First-principles data

Crystal  Symmetry  System  Method  Remark  Isotropic ⁷⁷Se hyperfine coupling a [MHz]  Axial ⁷⁷Se hyperfine coupling b (A∥ = a + 2b) [MHz]
diamond cubic silicon  No. 227  complex formed by a substitutional selenium atom and a substitutional gallium atom, charge 0, spin 1/2, about C3v symmetry, nucleus: Se with 3 Si at 2.49 Å and 1 Ga at 2.63 Å, part of the defect, 2.49 Å from the atom with the most spin  PBEsol on HSE06 geometries  probably depends on the cell's size; the isotropic part lacks core polarization; in a test radical the isotropic part was over 25% off the all-electron value  1003  7.68